Calculated properties

formula  symmetry  system  functional  remark  result
4H-SiC  -  O$_{C}$-O$_{C}$ pair, 4H polytype, charge 0, C1 symmetry, local vibrational mode: the 2nd highest of 2, in a phonon gap  HSE06 at r2SCAN's lattice  its lab check passed, but had no case like this  harmonic wavenumber 672 cm-1
o-HfO$_2$  Pca2$_1$  C$_{O}$-H$_{i}$ pair, charge -1, at a 4-fold site of O, C1 symmetry, local vibrational mode: the 2nd highest of 3, a bend or wag of H across its bond to C  r²SCAN  -  harmonic wavenumber 1024 cm-1
OH-terminated amorphous SiO$_2$ (4.1 OH nm⁻²)  -  band of the O-H stretch of hydrogen-bonded OH bonded to Si (the 3rd highest in wavenumber of 3 such; one mode per cell) at the reacting site before the step O-H* + HfCl4 → O-HfCl3* + HCl, simulation cell of 1.5 nm²  GGA-PBEsol  such values missed their lab check in r2SCAN+rVV10; one small patch, and a learned potential made the glass  harmonic wavenumber 3269 cm-1
Si(110) covered with hydrogen except at the reacting site  -  loss peak (mostly the umbrella of CH3 bonded to Si) in the infrared difference spectrum (after less before, reacting groups only, field normal to the surface, 20 cm-1 line width) of the step SiH2CH3* → SiH* + CH4(g) (at two bonded surface atoms (Si-SiH2CH3 and Si-H)), simulation cell of 1.3 nm²  r2SCAN+rVV10  the product may have lower forms  harmonic wavenumber 1261 cm-1
hydroxylated α-Al$_2$O$_3$(0001) surface with 15.3 bridging OH groups per nm²  -  band of the bend of OH bonded to two Al (the highest in wavenumber of 4 such; one mode per cell) at the reacting site after the step O-H* + O-HfCl3* → (O)2HfCl2* + HCl (earlier: HfCl4 binds at O-H and loses Cl as HCl), simulation cell of 1.4 nm²  GGA-PBEsol  such values missed their lab check in r2SCAN+rVV10; the product may have lower forms  harmonic wavenumber 1042 cm-1
β-Si$_3$N$_4$(0001) with NH$_2$ and NH coverages of 6.0 and 6.0 nm⁻²  -  band of the scissor of NH2 bonded to Si (one mode per cell) at the reacting site before the step N-HfCl3* + NH3 → N-HfCl2(NH2)* + HCl (earlier: HfCl4 binds at N-H and loses Cl as HCl), simulation cell of 1.5 nm²  GGA-PBEsol  such values missed their lab check in r2SCAN+rVV10  harmonic wavenumber 1475 cm-1
Ge(110) covered with hydrogen except at the reacting site  -  band of the Ge-H stretch of GeH bonded to three Ge (2 modes per cell) at the reacting site before the step GeH3* → GeH* + H2(g) (at two bonded surface atoms (Ge-GeH3 and Ge-H)), simulation cell of 1.4 nm²  GGA-PBEsol  -  harmonic wavenumber (intensity-weighted mean) 1982 cm-1